Calculated properties

hydroxylated wurtzite ZnO(0001), with 5.6 bridging OH per nm², surface O atom (bonded to H and Zn, and to Al of the adsorbate; donating an H bond to O; 0.5 Å above the adsorbate-free surface's top heavy atom) beside the adsorbed product of the step O-H* + AlMe2(OiPr) → O-AlMe(OiPr)* + CH4, coverage 0.92 per nm²
functional: r2SCAN+rVV10
remark: the slab has an unscreened polarization field; the product may have lower forms
bond length O-H: 0.98 Å
bond length O-Zn: 2.00 Å
bond length O-Al (to the adsorbate): 1.78 Å
hydrogen-bond length from H to its acceptor (donated to O): 1.78 Å

α-cristobalite SiO2(101) surface with 2.4 OSi(CH3)3 and 2.4 OH groups per nm², surface O atom (bonded to H and Si, and to Ti of the adsorbate; 3.3 Å below the adsorbate-free surface's top heavy atom) beside intact adsorbed TiF4, at a coverage of 0.61/nm²
functional: r2SCAN+rVV10
remark: one of several forms of this termination
bond length O-H: 0.97 Å
bond length O-Si: 1.67 Å
bond length O-Ti (to the adsorbate): 2.25 Å

HfO2(-111) (monoclinic, hydroxylated, 2.3 terminal OH nm⁻² + 2.3 bridging OH nm⁻²), surface O atom (bonded to H and Hf, and to Ir of the adsorbate; 0.1 Å above the adsorbate-free surface's top heavy atom) beside the adsorbed product of the step O-H* + Ir(acac)3 → O-Ir(acac)2* + Hacac, at a coverage of 0.76/nm²
functional: r2SCAN+rVV10
remark: the product may have lower forms
bond length O-H: 0.97 Å
bond length O-Hf: 2.14 Å
bond length O-Ir (to the adsorbate): 2.09 Å